Computed values

Calculations on gaseous OsCl4 (name: osmium tetrachloride) with binary-encounter-Bethe (BEB) theory on G0W0 levels//ωB97X-D3(BJ) (remark: not checked against measurements; a ground state's spin is unsure) yield a Maxwellian electron-impact ionization rate coefficient at Te = 2 eV of 3.7e-16 m³/s, a Maxwellian electron-impact ionization rate coefficient at Te = 3 eV of 3.5e-15 m³/s, a Maxwellian electron-impact ionization rate coefficient at Te = 5 eV of 2.5e-14 m³/s and a Maxwellian electron-impact ionization rate coefficient at Te = 10 eV of 1.3e-13 m³/s.
Calculations on gaseous Te(NH2)(NEt2) (name: amido(diethylamido)tellurium) with binary-encounter-Bethe (BEB) theory on Hartree-Fock orbitals with an ωB97M-V threshold (remark: not checked against measurements) yield a Maxwellian electron-impact ionization rate coefficient at Te = 2 eV of 9.7e-16 m³/s, a Maxwellian electron-impact ionization rate coefficient at Te = 3 eV of 5.9e-15 m³/s, a Maxwellian electron-impact ionization rate coefficient at Te = 5 eV of 3.2e-14 m³/s and a Maxwellian electron-impact ionization rate coefficient at Te = 10 eV of 1.5e-13 m³/s.
With binary-encounter-Bethe (BEB) theory on G0W0 levels//ωB97X-D3(BJ), we obtain for gaseous SiH2Br2 (name: dibromosilane) (remark: not checked against measurements) a Maxwellian electron-impact ionization rate coefficient at Te = 2 eV of 3.1e-16 m³/s, a Maxwellian electron-impact ionization rate coefficient at Te = 3 eV of 2.8e-15 m³/s, a Maxwellian electron-impact ionization rate coefficient at Te = 5 eV of 1.9e-14 m³/s and a Maxwellian electron-impact ionization rate coefficient at Te = 10 eV of 9.6e-14 m³/s.
Calculations on gaseous AcOEt (name: ethyl acetate) with binary-encounter-Bethe (BEB) theory on G0W0 levels//ωB97X-D3(BJ) (remark: not checked against measurements) yield a Maxwellian electron-impact ionization rate coefficient at Te = 2 eV of 1.5e-16 m³/s, a Maxwellian electron-impact ionization rate coefficient at Te = 3 eV of 1.6e-15 m³/s, a Maxwellian electron-impact ionization rate coefficient at Te = 5 eV of 1.3e-14 m³/s and a Maxwellian electron-impact ionization rate coefficient at Te = 10 eV of 7.9e-14 m³/s.